DFT results

formula	space group	functional	remark	highest Γ-point phonon frequency [cm⁻¹]
LiBi3S5	C2/m	r2SCAN+rVV10	without LO-TO splitting	366
trigonal potassium titanium nitride KTi2N3	#164	GGA-PBEsol	without LO-TO splitting	669